{"compound": "TlZnCl3", "space_group": "C2/m", "system": "(001) surface, 19.4 Å film", "method": "vdW-DF3-opt1", "remark": "doubtful: the cell may not be fully relaxed", "ionization potential [eV]": 7.2}